Simulation summary

When crystalline germanium (Fd-3m) doped to 1.4×10²¹ cm⁻³ with substitutional phosphorus (3.12 atomic percent) (periodically repeated neutral dopants, lattice constants fixed at the undoped r2SCAN values, no SOC, L-point conduction band edge) is calculated with TASK on r2SCAN geometries (remark: not checked against measurements; the sampled k-points may miss some valleys), the Fermi level relative to the conduction band minimum of the undoped host at the same electron concentration with a jellium background is 0.553 eV.

We ran r²SCAN on Sn on Ga's site next to interstitial O in InGaZnO4 [P2/m] (Ga and Zn ordered in rows, charge -1, Cs symmetry, local vibrational mode: the highest of 2 found about its light atoms, mainly a stretch of Sn-O) (remark: its lab check passed, but had no case like this; further local modes may be missing) and found that its harmonic wavenumber shift Δν on substituting ¹⁸O for ¹⁶O at the defect's oxygen site is -19.2 cm⁻¹.